Calculated properties

We ran r2SCAN+rVV10 on Zn3PBr2Cl (Pm, #6) and found that its effective mass mn* for electrons 18° away from [10−1] is 0.29 m₀ and its effective mass of electrons in the plane perpendicular to that direction is 0.27 m₀.